When BaMgSn [P4/nmm] is calculated with HSE06 (remark: doubtful: it includes the strain energy of another functional's geometry), the formation energy is -0.7 eV per atom. We ran r²SCAN+SOC on TiV2CN2 [I4mm] and found that its formation energy is -1.2 eV per atom. When Nb4Li3 [P6/mmm] is calculated with MACE-MPA-0 (machine-learned potential), the formation energy is 0.3 eV per atom. When Ge5S2Se2Te [R3m] is calculated with TM (remark: doubtful: it includes the strain energy of another functional's geometry), the formation energy is -0.2 eV per atom. We ran HSE06 on KLi2P [Pmmn] and found that its formation energy is -0.6 eV per atom. We ran MS2 on HfGe [P6_3/mmc] (initialized in the wurtzite phase) and found that its formation energy is -0.2 eV per atom. When Al3PAsSb [C222] is calculated with PET-OMat-S (machine-learned potential), the formation energy is -0.4 eV per atom. When I8BrCl3 [P1] is calculated with optB86b-vdW (remark: doubtful: it includes the strain energy of another functional's geometry), the formation energy is -0.5 eV per atom. We ran r²SCAN on MgCu2WO6 [R3] and found that its formation energy is -1.8 eV per atom. We ran r²SCAN on TaTi3Ge2 [I4mm] and found that its formation energy is -0.6 eV per atom. We ran LDA on La4Lu2O9 [P-3m1] (remark: doubtful: it includes the strain energy of another functional's geometry) and found that its formation energy is -3.8 eV per atom. We ran SevenNet-l3i5 (machine-learned potential) on CaZrCu2 [P4/mmm] and found that its formation energy is 0.0 eV per atom. We ran r²SCAN+rVV10 on NiRhAl2 [I-4m2] and found that its formation energy is -0.7 eV per atom. When Hg2Pb5S4Se3 [R3m] is calculated with PET-OMat-S (machine-learned potential), the formation energy is -0.4 eV per atom. When ZrSSe [P-3m1] is calculated with HSE06+D3(BJ), the formation energy is -1.7 eV per atom. When LaRuCoAs2 [I-4m2] is calculated with HSE06, the formation energy is -0.8 eV per atom. We ran mBEEF on Cu2SbTe [P-6m2] and found that its formation energy is 0.0 eV per atom. When GaIn3N3As [P3m1] is calculated with PBEsol, the formation energy is 0.1 eV per atom. We ran optB86b-vdW on MoW3C4 [Cm] (remark: doubtful: it includes the strain energy of another functional's geometry) and found that its formation energy is 0.3 eV per atom. When Y2Sc4In2PN [I4/mmm] is calculated with r²SCAN, the formation energy is -1.1 eV per atom. When CaFeMnGe2 [I-4m2] is calculated with HSE06, the formation energy is -0.3 eV per atom. We ran r²SCAN on Mg2Cd3ZnO6 [C2] and found that its formation energy is -1.7 eV per atom. When TaSi3Ge4 [R3m] is calculated with rSCAN (remark: doubtful: it includes the strain energy of another functional's geometry), the formation energy is 0.3 eV per atom. We ran PBEsol on MoSiSb [I4mm] and found that its formation energy is 0.0 eV per atom. We ran PBEsol on double perovskite Ba2ScNbO6 [Fm-3m] and found that its formation energy is -3.2 eV per atom. We ran rVV10 on PtAg5 [P-6m2] and found that its formation energy is 0.0 eV per atom. When CaLaRu2Sn2 [P4mm] is calculated with PBEsol, the formation energy is -0.5 eV per atom. We ran LDA on WMoPt2 [P4/mmm] and found that its formation energy is -0.3 eV per atom. When ScCuSe2 [C2/m] is calculated with PBEsol, the formation energy is -1.1 eV per atom. When Ga3PAsSb [Cm] is calculated with optPBE-vdW, the formation energy is -0.3 eV per atom. When AgScZr2 [Pmm2] is calculated with SCAN (remark: doubtful: it includes the strain energy of another functional's geometry), the formation energy is -0.1 eV per atom. We ran optPBE-vdW on ZrMoW2N2 [Amm2] and found that its formation energy is -0.4 eV per atom.